polar orthorhombic (Pca21) HfO2 with Tb on 6.25% of the cation sites and compensating vacancies on 1.56% of the O sites (stress-free, one quasi-random Hf30Tb2O63 cell) was studied in DFT (PBEsol) (remark: not checked against measurements), where its bulk modulus (Voigt–Reuss–Hill average) equals 211 GPa and its modulus of rigidity (Hill average) equals 103 GPa.
Within DFT (PBEsol), polar orthorhombic (Pca21) Hf0.5Zr0.5O2 with Sc on 6.25% of the cation sites and P on 6.25% of the cation sites (stress-free, one quasi-random Hf14Zr14Sc2P2O64 cell) (remark: not checked against measurements; uncertain, as one strain is very soft) is found to have a bulk modulus (Voigt–Reuss–Hill average) of 192 GPa and a modulus of rigidity (Hill average) of 88 GPa.
polar orthorhombic (Pca21) Hf0.75Zr0.25O2 with Si on 6.25% of the cation sites (stress-free, one quasi-random Hf23Zr7Si2O64 cell) was studied in DFT (r2SCAN) (remark: not checked against measurements; uncertain, as one strain is very soft), where its bulk modulus (Voigt–Reuss–Hill average) equals 170 GPa and its modulus of rigidity (Hill average) equals 78 GPa.
Within DFT (LDA), polar orthorhombic (Pca21) HfO2 with Sc on 6.25% of the cation sites and V on 6.25% of the cation sites (stress-free, one quasi-random Hf28Sc2V2O64 cell) (remark: not checked against measurements; uncertain, as one strain is very soft) is found to have a bulk modulus (Voigt–Reuss–Hill average) of 210 GPa and a modulus of rigidity (Hill average) of 111 GPa.